DFT results

1. As2Sr3 in P-3m1, trigonal: PET-OMat-S (machine-learned potential) (remark: doubtful: it relaxed to a cell whose proportions differ from the given one's by over 8%) volume 34 A^3/atom
2. Ga6S6TeSe2 in C2/m: rev-vdW-DF2 volume 20 A^3/atom
3. ordered AlP0.625As0.375 in Pm, monoclinic: MACE-MPA-0 (machine-learned potential) volume 22 A^3/atom
4. ordered FeCo2Si1.5Ge0.5 in Pmm2, orthorhombic: PBEsol volume 12 A^3/atom
5. CaMgN3Nb in C2, monoclinic: r²SCAN volume 14 A^3/atom
6. AgAl5Se8 in P-42m: WC volume 24 A^3/atom
7. ordered Mg0.5Zn0.5S in Pmn21, orthorhombic: r²SCAN volume 21 A^3/atom
8. SiTi2 in P-62m, hexagonal: MS-PBEl volume 16 A^3/atom